Within r2SCAN ΔSCF on r2SCAN+rVV10 geometries, a C atom (in C6H16NSi; bonded to 3 H and C; one of 4 alike) of reacted SiH3(NiPr2) (split into C6H16NSi (on O) and H (on Si)) on dehydrated amorphous SiO₂ with strained, exposed Si sites and 1.4 free OH/nm² (0.69 nm⁻² coverage) (remark: its lab check passed, but had no case like this; one small patch, and a learned potential made the glass; the surface is metastable, as it has a lower form; other products may be lower) is found to have a C 1s core-electron binding energy (CEBE) from the adsorbate-free substrate's vacuum level on a scale anchored to one measured line of 290.06 eV.